A free-standing 1.18 nm thick (111) film of Mo [Im-3m] (13 atomic layers, 300 K, current along [10-1]) was studied in RPBE on rescaled r2SCAN geometries (remark: not checked against measurements), where its ballistic conductance per width (Fermi level shifted by -0.2 eV) equals 9.64 G₀/nm, its ballistic conductance per width (Fermi level shifted by -0.1 eV) equals 9.14 G₀/nm, its ballistic conductance per width (Fermi level shifted by +0.1 eV) equals 6.98 G₀/nm and its ballistic conductance per width (Fermi level shifted by +0.2 eV) equals 7.62 G₀/nm.